Calculated properties

Q: What does r²SCAN give for YAuSi (space group P63/mmc)?
A: The field gradient Vzz (Si) is -0.70 ×10²¹ V/m².

Task: estimate the r²SCAN result for NbAuBi (space group No. 139).
Answer: field gradient Vzz (Au) 3.61 ×10²¹ V/m² and field gradient's asymmetry (Au) 0.00

Q: What does r²SCAN give for La₂IrAu (space group No. 166)?
A: The field gradient Vzz (La) is 0.04 ×10²¹ V/m², the field gradient Vzz (Ir) is -3.99 ×10²¹ V/m² and the field gradient's asymmetry (Ir) is 0.00.

Q: What does r²SCAN give for HgCd(SCN)4 (space group I-4)?
A: The field gradient Vzz (Hg) is 12.7 ×10²¹ V/m², the field gradient's asymmetry (Hg) is 0.00, the quadrupole coupling size (Hg) is 119 MHz and the highest NQR line (Hg) is 59.4 MHz.

Task: estimate the r²SCAN+rVV10 result for Li2AgAuI4 (space group I-42m).
Answer: field gradient Vzz (Au) -0.34 ×10²¹ V/m², field gradient's asymmetry (Au) 0.00, quadrupole coupling size (Au) 4.43 MHz and highest NQR line (Au) 2.22 MHz

Q: What does r²SCAN give for CaNi₃PtB (space group No. 191)?
A: The field gradient Vzz (B) is -0.44 ×10²¹ V/m².

Q: What does r²SCAN give for PrIr₃B₂ (space group No. 191)?
A: The field gradient Vzz (Ir) is 11.1 ×10²¹ V/m², the field gradient's asymmetry (Ir) is 0.41, the quadrupole coupling size (Ir) is 218 MHz, the highest NQR line (Ir) is 112 MHz and the field gradient Vzz (B) is -0.13 ×10²¹ V/m².

Task: estimate the r²SCAN result for Zr₂Cu₃AuAl₂ (space group No. 156).
Answer: field gradient Vzz (Au) -4.17 ×10²¹ V/m², field gradient's asymmetry (Au) 0.00, quadrupole coupling size (Au) 55.2 MHz and highest NQR line (Au) 27.6 MHz

Task: estimate the r²SCAN result for ordered Mg₀.₅Hg₀.₅O (space group No. 15).
Answer: field gradient Vzz (Hg) -68.7 ×10²¹ V/m² and field gradient's asymmetry (Hg) 0.05

Q: What does r²SCAN give for ZrIr4Zn2Ge (space group P4/mmm)?
A: The field gradient Vzz (Ir) is 10.6 ×10²¹ V/m² and the field gradient's asymmetry (Ir) is 0.41.

Q: What does r²SCAN give for filled skutterudite NdOs₄P₁₂?
A: The field gradient Vzz (Os) is 19.7 ×10²¹ V/m², the field gradient's asymmetry (Os) is 0.00, the quadrupole coupling size (Os) is 410 MHz and the highest NQR line (Os) is 205 MHz.

Q: What does r²SCAN give for La₅Ir₂Sn₂ (space group No. 64)?
A: The field gradient Vzz (Ir) is -35.2 ×10²¹ V/m², the field gradient's asymmetry (Ir) is 0.44, the quadrupole coupling size (Ir) is 695 MHz and the highest NQR line (Ir) is 359 MHz.

Task: estimate the r²SCAN result for Pd2PtAu6 (space group C2/m).
Answer: field gradient Vzz (Pt) -0.59 ×10²¹ V/m² and field gradient's asymmetry (Pt) 0.74

Q: What does r²SCAN+rVV10 give for SrPtAuBi₂ (space group No. 11)?
A: The field gradient Vzz (Pt) is -5.98 ×10²¹ V/m² and the field gradient's asymmetry (Pt) is 0.57.

Q: What does r²SCAN give for V₁₅Au (space group No. 47)?
A: The field gradient Vzz (Au) is 2.06 ×10²¹ V/m², the field gradient's asymmetry (Au) is 0.63, the quadrupole coupling size (Au) is 27.2 MHz and the highest NQR line (Au) is 14.5 MHz.

Task: estimate the r²SCAN result for La2Pd3AuSb4 (space group P-4m2).
Answer: field gradient Vzz (Au) -6.35 ×10²¹ V/m² and field gradient's asymmetry (Au) 0.00

Q: What does r²SCAN give for LaPdAu₂Zn₂ (space group No. 65)?
A: The field gradient Vzz (Au) is -14.4 ×10²¹ V/m², the field gradient's asymmetry (Au) is 0.35, the quadrupole coupling size (Au) is 190 MHz and the highest NQR line (Au) is 96.9 MHz.

Task: estimate the r²SCAN+rVV10 result for CsHg₂S₂Cl (space group No. 59).
Answer: field gradient Vzz (Hg) -70.6 ×10²¹ V/m² and field gradient's asymmetry (Hg) 0.22

Q: What does r²SCAN give for V₂Au₃Sb₄ (space group No. 194)?
A: The field gradient Vzz (Au) is 17.5 ×10²¹ V/m², the field gradient's asymmetry (Au) is 0.59, the quadrupole coupling size (Au) is 231 MHz and the highest NQR line (Au) is 122 MHz.

Q: What does r²SCAN+rVV10 give for Ba₂IrN (space group No. 123)?
A: The field gradient Vzz (Ir) is -56.9 ×10²¹ V/m² and the field gradient's asymmetry (Ir) is 0.00.

Task: estimate the r²SCAN result for 6H-perovskite Ba₃TiIr₂O₉.
Answer: field gradient Vzz (Ir) 8.69 ×10²¹ V/m² and field gradient's asymmetry (Ir) 0.00

Task: estimate the r²SCAN result for LaYIr4 (space group F-43m).
Answer: field gradient Vzz (Ir) -23.4 ×10²¹ V/m², field gradient's asymmetry (Ir) 0.00, quadrupole coupling size (Ir) 463 MHz and highest NQR line (Ir) 231 MHz

Task: estimate the r²SCAN result for Co₆Ni₅Ir (space group No. 65).
Answer: field gradient Vzz (Ir) -1.93 ×10²¹ V/m², field gradient's asymmetry (Ir) 0.00, quadrupole coupling size (Ir) 38.1 MHz and highest NQR line (Ir) 19.0 MHz

Q: What does r²SCAN+rVV10 give for BiHgI (space group No. 12)?
A: The field gradient Vzz (Hg) is -24.4 ×10²¹ V/m² and the field gradient's asymmetry (Hg) is 0.97.